{"formula": "PtCoOSe", "sg": "R3m", "case": "(11-20) surface, 4.6 Å film", "xc": "GGA-PBEsol", "surface energy per unit area [J/m2]": 0.87}